Relaxed structures from a DFT study of the aqueous half-reaction [PtCl(OH)3(H2O)2] + 2 e⁻ ⇌ [PtCl(OH)3]²⁻ + 2 H2O

They can include metastable forms and fragments. Learned potentials proposed many of the starting structures.

A dissolved species (1 Cl, 3 H, 3 O and 1 Pt atoms, charge -2, singlet), relaxed in B3LYP-D4 in a continuum of water:
8
pbc="F F F"
Pt 0.059 -0.095 -0.051
Cl 1.447 -1.422 1.322
O -1.13 1.03 -1.266
O 0.481 -1.249 -1.692
O -0.447 1.143 1.499
H 1.08 -1.945 -1.386
H 0.014 0.809 2.282
H -1.504 1.729 -0.708

A dissolved species (1 Cl, 3 H, 3 O and 1 Pt atoms, charge -2, singlet), relaxed in B3LYP-D4 in a continuum of water:
8
pbc="F F F"
Pt -0.128 -0.128 0.24
Cl -1.442 -1.723 1.397
O -0.55 -1.046 -1.54
O 1.001 1.244 -0.755
O 0.348 0.859 1.973
H 0.922 1.592 1.705
H -1.116 -1.803 -1.328
H 0.965 1.004 -1.693

A dissolved species with 12 outer waters (1 Cl, 27 H, 15 O and 1 Pt atoms, charge -2, singlet), relaxed in B3LYP-D4 in a continuum of water:
44
pbc="F F F"
Pt -1.008 0.344 -0.906
Cl -2.693 -0.71 0.358
O -1.568 -0.684 -2.58
O 0.49 1.225 -1.985
O -0.285 1.333 0.732
H 0.014 2.21 0.449
H -2.436 -1.085 -2.423
H 0.212 1.222 -2.915
O -1.423 3.748 -3.671
H -1.375 2.804 -3.942
H -0.825 3.82 -2.897
O 2.315 -0.735 -1.622
H 1.758 -1.473 -1.962
H 1.726 0.052 -1.786
O 0.429 -2.555 -2.66
H 0.261 -3.18 -1.918
H -0.327 -1.911 -2.635
O 1.714 -0.432 1.101
H 2.043 -0.611 0.188
H 1.032 0.289 0.973
O 0.111 -4.265 -0.475
H -0.706 -4.786 -0.486
H -0.01 -3.614 0.261
O 1.66 -0.412 3.924
H 1.867 -0.467 2.968
H 1.191 -1.257 4.114
O 0.311 3.778 -1.399
H 1.167 4.204 -1.549
H 0.458 2.803 -1.608
O -0.184 -2.377 1.49
H 0.535 -1.708 1.341
H -1.003 -1.906 1.228
O -0.687 1.092 3.351
H 0.12 0.6 3.62
H -0.596 1.186 2.361
O -0.668 3.584 4.452
H 0.198 3.964 4.244
H -0.648 2.678 4.048
O -1.447 1.079 -4.534
H -1.533 0.367 -3.829
H -0.791 0.744 -5.163
O 0.101 -2.72 4.191
H -0.066 -2.683 3.216
H 0.567 -3.557 4.335

A dissolved species with 12 outer waters (1 Cl, 27 H, 15 O and 1 Pt atoms, charge -2, singlet), relaxed in B3LYP-D4 in a continuum of water:
44
pbc="F F F"
Pt -0.121 -1.067 0.671
Cl -1.996 -2.327 1.345
O -0.366 -1.566 -1.299
O 1.477 0.082 0.131
O 0.179 -0.504 2.615
H 1.039 -0.053 2.665
H -0.748 -2.459 -1.373
H 1.861 -0.281 -0.687
O 0.516 2.496 -0.404
H 0.313 2.498 -1.368
H 0.867 1.573 -0.226
O -1.886 0.203 -2.567
H -1.337 -0.481 -2.081
H -2.514 0.547 -1.891
O -3.587 1.18 -0.593
H -2.984 1.735 -0.028
H -4.249 1.798 -0.936
O 0.303 -2.529 4.34
H 0.255 -1.771 3.685
H 0.728 -2.149 5.123
O 3.037 -3.642 -3.196
H 2.298 -4.215 -3.448
H 2.615 -2.78 -2.959
O -1.673 1.228 3.271
H -1.319 1.754 4.002
H -0.945 0.562 3.048
O 2.841 0.938 2.182
H 3.705 0.512 2.277
H 2.436 0.555 1.344
O -1.889 2.64 0.917
H -1.009 2.583 0.467
H -1.782 2.16 1.774
O 1.925 -1.243 -2.472
H 1.003 -1.411 -2.084
H 1.789 -0.622 -3.203
O 2.43 3.592 1.334
H 2.68 2.717 1.703
H 1.766 3.358 0.65
O -0.131 2.184 -3.087
H -0.615 2.909 -3.509
H -0.81 1.469 -2.935
O -1.682 -4.216 -1.168
H -2.49 -4.181 -1.703
H -1.927 -3.775 -0.326
